First-principles data

Compound, Space group, Case, Theory, Result
Zn2SSe, P-4m2, -, HSE06, minimum optical phonon frequency ω_min at the Γ point (imaginary modes negative) 64.41 cm⁻¹
YCoH6 (yttrium cobalt hydride), #166, -, SevenNet-l3i5 (machine-learned potential), minimum optical phonon frequency ω_min at the Γ point (imaginary modes negative) 138.4 cm⁻¹
BaSrBi2O2S3, #8, -, MACE-MPA-0 (machine-learned potential), minimum optical phonon frequency ω_min at the Γ point (imaginary modes negative) 32.39 cm⁻¹
W-Mo-Pt compound W2MoPt, #123, -, r2SCAN, minimum optical phonon frequency ω_min at the Γ point (imaginary modes negative) 125.2 cm⁻¹; basal-plane ρe-ph at 300 K 15.00 μΩ·cm; e-ph resistivity at 300 K (I ∥ c) 15.98 μΩ·cm; electron-phonon coupling strength λ 0.726; mean free path of electrons at 300 K 4.575 nm
Nb2Pd3, Immm, -, SevenNet-0 (machine-learned potential), minimum optical phonon frequency ω_min at the Γ point (imaginary modes negative) 60.54 cm⁻¹
SnSi5 (tin silicide), #156, -, GFN1-xTB (tight binding), minimum optical phonon frequency ω_min at the Γ point (imaginary modes negative) 51.01 cm⁻¹
Ru-Rh-In compound RuRh2In, #225, -, PBEsol, minimum optical phonon frequency ω_min at the Γ point (imaginary modes negative) 96.91 cm⁻¹
LaPbSbO6, #149, -, r2SCAN, minimum optical phonon frequency ω_min at the Γ point (imaginary modes negative) 91.76 cm⁻¹; ⟨ε∞⟩ 4.092; long-wavelength index of refraction (isotropic average) 2.023; birefringence (ne − no) -0.147
AlGaO2Cl2, #25, -, SevenNet-l3i5+D3(BJ) (machine-learned potential), minimum optical phonon frequency ω_min at the Γ point (imaginary modes negative) 105.1 cm⁻¹
SrHOI, #186, biaxially strained by -3% in the (0001) plane, r²SCAN+D4, minimum optical phonon frequency ω_min at the Γ point (imaginary modes negative) 32.54 cm⁻¹; ⟨ε∞⟩ 3.383; long-wavelength index of refraction (isotropic average) 1.839; birefringence (ne − no) -0.013
RbLaIn2Cl6 (rubidium lanthanum indium chloride), #146, biaxially strained by -0.8% in the (10-10) plane, r2SCAN, minimum optical phonon frequency ω_min at the Γ point (imaginary modes negative) 34.10 cm⁻¹; ⟨ε∞⟩ 3.096; long-wavelength index of refraction (isotropic average) 1.760
Ca2OSe, #122, -, PET-OMat-S (machine-learned potential), minimum optical phonon frequency ω_min at the Γ point (imaginary modes negative) 68.58 cm⁻¹